Bi$_{26}$MnThAsSe$_{18}$S$_{2}$ (P1, #1); r2SCAN+rVV10; average volume per atom 30.4 Å^3/atom
BaSr5V2O8(AsO4)2 (P-1), (010) surface; band alignment (HSE06, as a correction to r2SCAN) (remark: about 1.5 eV more on a face of like energy); HSE06 limiting barrier height from GaN at the most stable surface -0.68 eV
YAl2 (Fd-3m); DFT (r2SCAN); heat of formation -0.58 eV atom⁻¹; vs experiment: formation enthalpy -151 kJ/mol (298 K)
CsY$_{30}$N$_{30}$ (Fmmm, #69); DFT (PBEsol); average volume per atom 16.4 Å^3/atom
Bi$_{12}$In$_{19}$GaO$_{48}$ (C2, #5), non-spin-polarized; r2SCANh; heat of formation -1.53 eV atom⁻¹
LiAlN (P-3m1); DFT (r2SCAN); net magnetic moment μ 0.00 Bohr magnetons per atom
Ra$_{3}$Ge$_{2}$Si$_{2}$Se (I4cm, #108); TASK; computed energy difference ΔE$_{g}$ between the smallest direct and fundamental band gaps in TASK 0.00 eV
ScAlAs$_{2}$ (I$\bar{4}$2d, #122); HSE06+D3; heat of formation -0.70 eV atom⁻¹
NiAl$_{2}$S$_{3}$ (Cmc2$_{1}$, #36); hybrid DFT (HSE06); computed band gap E$_{g}$ 1.37 eV
Na$_{5}$NdO$_{4}$ (Immm, #71), (011)-oriented surface; DFT (r2SCAN); surface formation energy 0.47 J/m^2
SiB$_{31}$P$_{32}$ (R3m, #160); r2SCAN+rVV10; heat of formation -0.44 eV atom⁻¹
La$_{3}$Cu$_{3}$Sn$_{2}$Se$_{2}$ (I2$_{1}$3, #199), (211)-oriented surface; DFT (r2SCAN); surface formation energy 0.83 J/m^2
CuV$_{2}$O$_{6}$ (P2$_{1}$/c, #14); r2SCAN+U; computed band gap E$_{g}$ 1.49 eV
CoSc$_{2}$HfO$_{6}$ (Ibca, #73); r2SCAN+U+rVV10; average volume per atom 11.7 Å^3/atom
Th$_{2}$N$_{2}$ClF (R$\bar{3}$m, #166); r2SCAN+rVV10; computed band gap E$_{g}$ 0.08 eV
Zn$_{4}$Ta$_{2}$O$_{9}$ (P$\bar{3}$c1, #165); r2SCAN+rVV10; heat of formation -2.35 eV atom⁻¹
Zn$_{20}$Ge$_{2}$Si$_{18}$AsN$_{39}$ (P1, #1); DFT (r2SCAN); shear modulus G 118 GPa; Young's modulus E 297 GPa
PrNiGe$_{2}$ (Cmcm, #63); DFT (r2SCAN); average volume per atom 18.8 Å^3/atom
CdZnO$_{2}$ (Pna2$_{1}$, #33); r2SCAN+rVV10; D$_{calc}$ 6.36 g cm⁻³; E$_{compound}$ − E$_{competing}$ phases 58 meV atom⁻¹; E$_{coh}$ 3.61 eV atom⁻¹
KMnS$_{2}$ (C2/m, #12); DFT (r2SCAN); bulk modulus 26 GPa
Ba$_{2}$Ti$_{3}$TaAs$_{4}$O$_{2}$ (Cmmm, #65); DFT (PBEsol); bulk modulus 86 GPa
reidite (ZrSiO$_{4}$) (I4$_{1}$/a, #88); DFT (r2SCAN); heat of formation -3.36 eV atom⁻¹; vs experiment: ZrSiO4 (phase not stated): formation enthalpy -2033.4 kJ/mol (298 K)
ThRuZnH$_{2}$ (P6$_{3}$/mmc, #194), (10$\bar{1}$0)-oriented surface; DFT (PBEsol); surface formation energy 1.35 J/m^2
rutile HfO2 (P42/mnm), (100) surface; DFT (r2SCAN); r2SCAN molecular adsorption energy of H$_{2}$ -0.20 eV